First-principles data

Compound  Symmetry  System  Method  Remark  Result  lab value
Rb3AlF6  I4/mmm  on the lattice of Cs3AlF6  GW (G0W0 from HSE06)  -  theoretical minimum vertical band gap 9.268 eV  -
NiCu6  C2/m  -1.5% uniaxial strain along [010]  HSE12  -  average volume per atom 12 A^3/atom  -
W2Si3C5  Imm2  +1.5% uniaxial strain along [010]  DFT-PBEsol  -  average volume per atom 11 A^3/atom  -
La2Zn3Ag5  C2  -  v2-sregTM  -  DOS near EF (about ±0.2 eV) 0.637 states/eV per atom  -
ordered Mg0.25Cd0.75S0.75Se0.25  Fmmm, no. 69  -  DFT (r2SCAN)  -  conduction-band effective mass 0.22 m0  -
AlMn intermetallic  P4/mmm, no. 123  -1.2% biaxial strain in the (001) plane  DFT-PBEsol  not the ground state  unit cell dimension a 2.757 Å; c-axis lattice parameter 3.246 Å; volumetric mass density 5.515 g/cm^3; mean NN distance 2.536 Å; shortest Al–neighbor distance in the first coordination shell 2.536 Å; d_max from Al to its first coordination shell 2.757 Å  unstrained AlMn (τ (L1_0), P4/mmm): density 5.2 g/cm³; unstrained AlMn (τ, tetragonally distorted CsCl type, P4/mmm): a = 2.77, c = 3.54 Å
lanthanum vanadium carbide La2V2C3  C2/m, no. 12  -  SevenNet-l3i5 (machine-learned potential)  -  average volume per atom 16 A^3/atom  -
aluminum iron nickel carbide AlFeNi2C  P4/mmm, no. 123  -  DFT (r2SCAN)  -  average volume per atom 11 A^3/atom  -